According to GGA-PBEsol, NiCo₃ [Pm3̄m] (remark: doubtful) has an incompressibility of 237 GPa.
According to MACE-MPA-0 (machine-learned potential), Sc [P6/mmm] has an incompressibility of 49 GPa. Experimentally, Sc (hcp, P63/mmc) has a bulk modulus of 54.6 GPa.
According to GGA-PBE, NaCuHg [P-6m2] has an incompressibility of 28 GPa.
At the GGA-PBEsol level, HgMgSe₂ [P3m1] shows an incompressibility of 49 GPa.
According to MACE-MPA-0 (machine-learned potential), Pt₂ZnAg [P4/mmm] has an incompressibility of 153 GPa.
At the r²SCAN level, spinel CdIn₂Se₄ [Fd3̄m] shows an incompressibility of 61 GPa.
At the SevenNet-0 (machine-learned potential) level, Sr₂ZrPbO₆ [P4mm] shows an incompressibility of 104 GPa.
According to MACE-MPA-0 (machine-learned potential), Cs₂LiGaI₆ [P4/mmm] has an incompressibility of 7 GPa.
At the PET-OMat-S (machine-learned potential) level, TiMoN₂ [P6̄m2] shows an incompressibility of 313 GPa.
At the GFN1-xTB (tight binding) level, B3 AlP (on the lattice of GaP) shows an incompressibility of 56 GPa. Experimentally, unstrained AlP (F-43m) has a bulk modulus of 95 GPa.
At the MACE-MPA-0 (machine-learned potential) level, CaTaO₃ [Pm3̄m] (on the lattice of SrTaO3) shows an incompressibility of 163 GPa.
At the MACE-MPA-0 (machine-learned potential) level, GaIn₂Sb₂As [P3m1] shows an incompressibility of 44 GPa.
At the PET-OMat-S (machine-learned potential) level, CdHgS₂ [P3m1] shows an incompressibility of 51 GPa.
At the PET-MAD-S 1.6 (machine-learned potential) level, LaOs₄Bi₁₂ [Im3̄] shows an incompressibility of 82 GPa.
At the SevenNet-l3i5 (machine-learned potential) level, Nb₃N₂ [R3̄m] shows an incompressibility of 194 GPa.
According to revPBE+D3(BJ), Mg₂SnGeO₆ [R3] has an incompressibility of 151 GPa.
According to GGA-PBE, InGaNSb [Pmm2] has an incompressibility of 66 GPa.
According to GFN1-xTB (tight binding), SnSi11 [Cm] has an incompressibility of 82 GPa.
At the MACE-MPA-0 (machine-learned potential) level, Mg₃CdZn₄S₈ [Pm] shows an incompressibility of 61 GPa.
At the r²SCAN level, Ag [Fm-3m] shows an incompressibility of 105 GPa. In the lab, Ag (Fm-3m) shows a bulk modulus of 103.6 GPa.
According to PET-MAD-S 1.6 (machine-learned potential), Li₂AgHF₂ [P3̄m1] has an incompressibility of 57 GPa.
At the LDA level, InN [F4̄3m] shows an incompressibility of 144 GPa. Experiment gives InN (wurtzite, P63mc) a bulk modulus of 140 GPa (300 K, adiabatic, derived from measured elastic constants).
According to SevenNet-0 (machine-learned potential), CoNi₄Si₁₀ [R3̄m] has an incompressibility of 150 GPa.
At the PET-OMAD-S (machine-learned potential) level, AuGaSTe [R3m] shows an incompressibility of 54 GPa.
According to PET-OMat-S (machine-learned potential), Fe₂CoPdNi₄ [Pmmm] has an incompressibility of 172 GPa.
According to PET-OMat-S (machine-learned potential), Cd3Hg2S4Se [R3m] has an incompressibility of 49 GPa.
At the SevenNet-l3i5 (machine-learned potential) level, NbAlN₂ [P6̄] shows an incompressibility of 220 GPa.
At the GGA-PBE level, fcc Au shows an incompressibility of 140 GPa. Experiment gives Au (Fm-3m) a bulk modulus of 173.5 GPa (fcc, 298 K).
According to SevenNet-0 (machine-learned potential), Ag₂GeS₃ [Cc] has an incompressibility of 43 GPa.
According to GGA-PBEsol, CdHgTe2 [P-4m2] has an incompressibility of 42 GPa.
At the PET-OMAD-S (machine-learned potential) level, Zr₃Si₃N₈ [P6̄] shows an incompressibility of 116 GPa.
At the LDA level, 3R-WS2 [R3m] shows an incompressibility of 72 GPa. Experimentally, WS2 (P63/mmc) has a bulk modulus of 61 GPa.